Simulation summary

According to r²SCAN, Fe3Co2Ni in P3m1 (remark: not the ground state; doubtful) has a volume of 11.4 Å³ per atom.